Computed values

HSE gives tetragonal CdBeSi2P4 (I-4) a calculated lowest direct bandgap of 2.07 eV and a calculated band-gap energy (incl. SOC) of 2.02 eV. HSE gives hexagonal ZnO (P63mc) a calculated lowest direct bandgap of 2.47 eV and a calculated band-gap energy (incl. SOC) of 2.45 eV. Experiment gives ZnO (adamantine, P63mc) a band gap of 3.3 eV (300 K). Experiment gives ZnO (wurtzite, P63mc) a band gap of 3.2 eV.